Calculated properties

[r2SCAN meta-GGA] V2Ir9Zn in P4/mmm, Ti substituting for V, 1 in 8: lattice constant a = 3.823 Å, lattice constant c = 11.46 Å, mean distance from the doped site to its 12 nearest neighbours = 2.713 Å, change in volume per atom = 0.276 %
[r2SCAN meta-GGA] ScNb2Si2 in P4/mbm: lattice constant a = 6.898 Å, lattice constant c = 3.455 Å